When an O atom (bonded to 2 In and 1 Ga; 3.81 Å from the defect) at interstitial H (charge -1; as H on metal; nearest metals In at 1.7 Å, Ga at 2.8 Å, Ga at 3.5 Å and Zn at 3.7 Å) in amorphous InGaZnO4 of low density (4.75 g/cm³) is calculated with HSE06 on r2SCAN geometries (remark: such values missed their lab check; a learned potential made the glass; usually not the lowest form at this charge), the quadrupole coupling C_Q of ¹⁷O is 6.12 MHz.
We ran HSE06 (partly with r2SCAN force constants) + T-matrix and Boltzmann transport on Pb substituting for Si in 3C-SiC (F$\bar{4}$3m) (neutral, defect concentration 1 × 10²⁰ cm⁻³) (remark: the same calculation in r2SCAN missed its lab check; from a small supercell, whose images affect the defect strongly) and found that its mean phonon-defect scattering rate from the mass change alone (2 THz) is 4.6 ns⁻¹, its mean phonon-defect scattering rate from the mass change alone (3 THz) is 68 ns⁻¹, its mean phonon-defect scattering rate from the mass change alone (4 THz) is 880 ns⁻¹, its mean phonon-defect scattering rate from the mass change alone (6 THz) is 120 ns⁻¹, its mean phonon-defect scattering rate from the mass change alone (8 THz) is 64 ns⁻¹ and its mean phonon-defect scattering rate from the mass change alone (12 THz) is 64 ns⁻¹.
When the gas-phase DEA reaction HfI$_3$ + e⁻ → HfI$_2$ + I⁻ is calculated with B2GP-PLYP-D3(BJ)//ωB97X-D3(BJ) (remark: not checked against measurements), the thermochemical threshold energy at 0 K is 0.90 eV.
When a free-standing 0.94 nm diameter [111] nanowire of W (Im-3m) (12 atoms per repeat) is calculated with PBEsol on rescaled r2SCAN geometries, the density of states at the Fermi level is 0.999 states/(eV atom).
We ran HISS on Ru substituting for Ga in cubic GaP (total magnetization (μB): 2 for q = -1, 3 for q = -2) (remark: the spin is unsure; such values missed their lab check) and found that its emission width at 0 K (electron capture at charge -1) is 0.15 eV and its emission width at 0 K (hole capture at charge -2) is 0.16 eV.
When an O vacancy near the interface of HfO$_2$ on SiO$_2$ on Si(110) (2.2 Å into the amorphous SiO2 from interface 2, the first interface of SiO2 with HfO2, at a site bonded to 1 Hf + 1 Si) is calculated with HSE (remark: one site in one model; one charge is only metastable; this method missed its lab check), the transition level above valence band of Si (+1/0) is -0.61 eV, the transition level below conduction band of Si (+1/0) is 1.74 eV, the transition level above valence band of amorphous SiO2 (+1/0) is 3.02 eV, the transition level below conduction band of amorphous SiO2 (+1/0) is 4.45 eV, the transition level above valence band of amorphous HfO2 (+1/0) is 2.24 eV and the transition level below conduction band of amorphous HfO2 (+1/0) is 3.32 eV.
When the reaction [C5H7O2]* + Hf(OtBu)4 → OtBu* + [C5H7O2]Hf(OtBu)3* (Hf(OtBu)4 = tetrakis(tert-butoxo)hafnium) at a full inhibitor layer of acetylacetone (enol) (bound by Hacac + OH* → C5H7O2* + H2O; 3.3 per nm²) on a-HfO$_2$ with an OH site density of 6.7 sites/nm² (surface cell area 1.19 nm², p = 10 Pa) is calculated with transition-state theory on optB88-vdW//r2SCAN+rVV10 (remark: not checked against measurements; a higher saddle may lie on the way; an unconfirmed saddle; one patch of a glass that a learned potential made; with estimated vibrations), the log10 of the reaction probability per collision (250 °C) is -32.8.
We ran HISS on interstitial H$_2$ in a-InGaZnO with In:Ga:Zn = 1:3:2 (remark: a learned potential made the glass; not checked against measurements) and found that its standard deviation over sites beside voids of the lowest single-hop barrier (charge 0, from H2 to one H on metal and a hydroxyl) is 0.21 eV and its standard deviation over sites beside voids of the lowest single-hop barrier (charge 0, H2 moves to another place) is 0.30 eV.
We ran r²SCAN on S at the Σ11 (332)[1-10] symmetric tilt grain boundary in fcc Cu (substituting for Cu 1.1 Å from the boundary plane, one solute atom per 1.20 nm²) (remark: this method missed its lab check) and found that its segregation energy from a substitutional site in bulk Cu (negative if bound) is -0.67 eV.
When N migration by the vacancy mechanism in alpha-Al2O3 (R-3c) (path: the lowest for long-range travel, on O's site, paired with a vacancy of O, charge +1) is calculated with HSE (remark: a rival form or path lies close; not checked against measurements), the migration volume (positive if pressure raises the barrier) is 6.0 Å³, the slope of the migration barrier with tensile biaxial strain in the (001) plane is -261 meV/%, the slope of the migration barrier with tensile strain under uniaxial stress along [100] (minimum over orientations) is -116 meV/% and the slope of the migration barrier with tensile strain under uniaxial stress along [100] (maximum over orientations) is -48 meV/%.
We ran r2SCAN+rVV10 on pseudomorphic vanadium on tungsten (110) and found that its biaxial misfit strain (positive if stretched) (against its own bcc (110)) is 6.3 %.
When an N atom (in C12H16HfN; bonded to 2 H and Hf; accepting 2 H bonds from O) of the adsorbed product of the step O-Hf(MeCp)2(OMe)* + NH3 → O-Hf(MeCp)2(NH2)* + MeOH (earlier: Hf(MeCp)2Me(OMe) binds at O-H and loses Me as CH4) on SiO$_2$(101) (α-cristobalite, single SiOH: 4.9 nm⁻²) (at a coverage of 0.61/nm²) is calculated with r2SCAN ΔSCF on r2SCAN+rVV10 geometries (remark: not checked against measurements; the product may have lower forms), the core-level N 1s binding-energy shift (relative to N bonded to 3 H in gaseous NH3) is -2.09 eV, the initial-state part of the N 1s shift (relative to N bonded to 3 H in gaseous NH3) is 0.47 eV and the final-state (screening) part of the N 1s shift (relative to N bonded to 3 H in gaseous NH3) is -2.56 eV.